Computed values

We ran PBEsol on magnesium atoms randomly occupying ruthenium lattice sites in cubic RuAl (space group Pm-3m) (concentration 12% on the ruthenium sublattice, 6.1 per 100 sites overall) and found that its N(E$_{F}$) is 0.60 states/(eV atom).